Calculated properties

GaNaSe2 (P-3m1) by PET-OMat-S (machine-learned potential) -> E_f -0.72 eV/atom
C4NbSiZr2 (P3m1) by r²SCAN+D3(BJ) -> E_f -0.16 eV/atom
Ta10ZrV (C2/m) by PET-OMat-S (machine-learned potential) -> E_f 0.07 eV/atom
CsVF3 (Pm-3m) by DFT-HSE06 -> E_f -3.09 eV/atom
Zr3PdPtNiAl3 (P-6) by r²SCAN+rVV10 (remark: doubtful: it includes the strain energy of another functional's geometry) -> E_f -0.88 eV/atom
CCuNO (P2_1/m) by r²SCAN+D3(BJ) -> E_f -0.34 eV/atom
AlRuTi (P-62m) by DFT-HSE06 -> E_f -0.69 eV/atom
Pb3SSnTe3 (Pmm2) by DFT-PBEsol -> E_f -0.37 eV/atom
C2Ge4PbSi4Sn (Cm) by DFT (LDA) -> E_f 0.35 eV/atom
AsNTi2 (P6_3/mmc) by DFT (LDA) -> E_f -1.59 eV/atom
CCoV2 (R3m) by MS2 (remark: doubtful: it includes the strain energy of another functional's geometry) -> E_f -0.24 eV/atom
ordered SrZr0.5Ti0.5O3 (C2/m) by SevenNet-l3i5 (machine-learned potential) -> E_f -3.18 eV/atom